Compound; Space group; System; Theory; Remark; Result
zinc-blende gallium monophosphide; -; complex of an interstitial H atom and a P vacancy defect (H(i)–v(P)), charge -1, spin 1/2, about Cs symmetry, nucleus: Ga with 1 H at 2.29 Å and 3 P at 2.39 to 2.40 Å, with the most spin; r²SCAN on HSE06 geometries; -; net spin within the atom's Voronoi cell 0.343 electrons
Pb2ZrTiO6; R3m; Re on Zr's site; r2SCAN meta-GGA; the spin is unsure; "number of unpaired spins in charge state +3 0.0; number of unpaired spins in charge state +2 1; number of unpaired spins in charge state +1 2; number of unpaired spins in charge state 0 3; number of unpaired spins in charge state -1 2; number of unpaired spins in charge state -2 1"
clean a-Al2O3 slab; -; "surface Al atom (bonded to 3 O, and to O of the adsorbate; 0.6 Å below the adsorbate-free surface's top heavy atom) beside reacted EtOH (split into C2H5O (on Al) and H (on O)), surface coverage 0.90 nm⁻²"; r²SCAN on r²SCAN+rVV10 geometries; "one small patch, and a learned potential made the glass; other products may be lower"; "Bader atomic charge q(Al) in the electronic ground state 2.48 e; Bader charge on Al in the core-hole state, including the charge of the hole 2.95 e"
splitting of surface-bound (CH3)3CNH2 into surface-bound CH3C(CH2)(CH3)NH2 and H on the molybdenum (110) surface already carrying 2.3 ethylcyclopentadienyl ligands per square nanometer; -; surface cell area 1.75 nm²; harmonic transition-state theory on r²SCAN+rVV10//rev-vdW-DF2; "the same calculation in rev-vdW-DF2 missed its lab check on clean surfaces' barriers; may be too fast, as any rise to the separated fragments isn't counted"; "log10 k_f(200 °C) in s⁻¹ 5.8; log10 k_f(300 °C) in s⁻¹ 6.9; log10 k_f(400 °C) in s⁻¹ 7.8"
aqueous cleavage of the Si-O bond of Si(CH3)2-O in the ring Si(CH3)2O(SiH2O)3 (a cluster model of a low-k organosilicate) by acid hydrolysis with H3O⁺; -; 3 added explicit waters, c(etchant) = 1 mol/L, along the associative path; r²SCAN-D4/SMD//B3LYP-D4; "this method missed its lab check; in ωB97M-V/SMD it lies below a neighboring minimum, so is no barrier from that side; probably too high, as the hydronium must stay beside the bond"; ΔG‡ of the second TS (Si–O scission with H transfer, 25 °C) measured from the separated reactants 103.4 kJ mol⁻¹
amorphous gallium zinc oxide with an atomic Ga:Zn ratio of 5:1; -; "O atom (bonded to 2 Ga and 1 Zn; 2.27 Å from the defect) at interstitial H (charge -1; as a hydroxyl; nearest metals Ga at 2.4 Å, Ga at 2.6 Å, Zn at 2.7 Å, Ga at 3.0 Å and Ga at 3.2 Å)"; r2SCAN meta-GGA; "not checked against measurements; a learned potential made the glass; metals trap two of the electrons; includes a lasting rearrangement of the glass; without the cell's charged background, about 0.2 eV higher per unit of positive charge; with the core hole its sign may differ"; "initial-state contribution to the O 1s binding energy shift from the average over O atoms in the defect-free film -0.74 eV; change in the atom's initial-state O 1s binding energy on introducing the defect -0.36 eV"
Mo3Si; Pm-3n; C migration by the interstitial mechanism; RPBE on rescaled r²SCAN geometries; not checked against measurements; "3D migration energy barrier E_m without zero-point correction 0.30 eV; 3D diffusion barrier with r2SCAN zero-point correction 0.27 eV"
SiH2Cl* on Si-terminated CoSi2(111) precovered by PF3* at 1.8 nm⁻²; -; surface cell area 1.12 nm²; r²SCAN+rVV10//rev-vdW-DF2; the same calculation in rev-vdW-DF2 missed its lab check on clean surfaces; "formation energy taking SiH4(g), HCl(g) and H2(g) as reference states -1.89 eV; coverage-induced change in adsorption energy from the clean surface (positive if weaker) 0.00 eV"
bare, unpassivated (-111) surface of the monoclinic polymorph of HfO2; -; "C atom (in C6H4N3; bonded to H and 2 C; one of 4 alike) of reacted benzotriazole (split into C6H4N3 (on Hf) and H (on O)), surface coverage 0.76 nm⁻²"; r²SCAN+rVV10; other products may be lower; "carbon–hydrogen bond length 1.08 Å; minimum C–C bond length 1.38 Å; longest C-C bond distance 1.40 Å; vertical distance above the highest heavy atom of the adsorbate-free surface 3.7 Å"
wurtzite aluminium nitride; -; complex of a substitutional Zn impurity at the Al site and a substitutional Ge impurity at the Al site (Zn(Al)–Ge(Al)), charge 0, atom: N with 1 Ge at 1.83 Å, 2 Al at 1.88 to 1.89 Å and 1 Zn at 2.06 Å, 1.8 Å from the defect; PBEsol ΔSCF on r²SCAN geometries; such values missed their lab check; N 1s binding energy shift with respect to the pristine bulk 0.29 eV
isolated S adatom on W(211); -; -; DFT (PBEsol); the same calculation in r2SCAN+rVV10 missed its lab check on barriers; "adatom migration barrier for hopping in the most favourable direction 0.263 eV; activation energy for adatom hopping in the second easiest direction 0.376 eV"
orthorhombic dinickel silicide; Pnma, orthorhombic; free-standing [100] NW (diameter 0.47 nm), 8 atoms/cell, cell formula Ni5Si3, 300 K, I ∥ wire axis; RPBE on rescaled r²SCAN geometries; "not checked against measurements; functionals differ widely on its moments"; "ballistic quantum conductance at ΔE_F = -0.2 eV 2.14 G₀; ballistic quantum conductance at ΔE_F = -0.1 eV 1.72 G₀; ballistic quantum conductance at ΔE_F = +0.1 eV 1.71 G₀; ballistic quantum conductance at ΔE_F = +0.2 eV 1.88 G₀"
zinc-blende indium monophosphide; F-43m, cubic; substitutional As impurity at the In site (As(In)), charge state +1, 1 unpaired electron, free-carrier scattering neglected, defect concentration 1 × 10²⁰ cm⁻³; r²SCAN + T-matrix and Boltzmann transport; "this method missed its lab check on dopants that give free carriers; the defect's scattering is probably a little low; leaves out scattering by the defect's spin or reorientation"; "relative reduction in κ_ph (300 K) 70 %; added lattice thermal resistivity Δ(1/κ_L) at 300 K 36 m K/kW"
bare NiSi (010) substrate (Pnma axes, b < a, c); -; "F atom (bonded to C; one of 6 alike) of intact adsorbed hexafluorobutadiene, surface coverage 0.89 nm⁻²"; PBEsol ΔSCF on r²SCAN+rVV10 geometries; "not checked against measurements; the thin slab distorts; the surface is metastable, as it has a lower form; at best metastable, as a reacted form is lower"; ΔE_B(F 1s) + Φ(adsorbate-free surface), relative to the average over 6 F bonded to C in gaseous C4F6 -3.50 eV
amorphous indium gallium oxide with an atomic In:Ga ratio of 2:1; -; In atom (bonded to 5 O at 2.08 to 2.15 Å), defect-free, melt-quenched sample 8; LAK on r²SCAN geometries; "such values missed their lab check, which had only other elements; a learned potential made the glass"; quadrupole coupling constant C_Q of ¹¹⁵In 221 MHz
PH3 adsorbate on Rh(100); -; -; detailed balance with unit sticking on optB88-vdW//rev-vdW-DF2; the same calculation in rev-vdW-DF2 missed its lab check on binding energies; "base-10 logarithm of the desorption rate constant in s⁻¹ at 200 °C -2.4; base-10 logarithm of the desorption rate constant in s⁻¹ at 300 °C 0.7; base-10 logarithm of the desorption rate constant in s⁻¹ at 400 °C 2.7"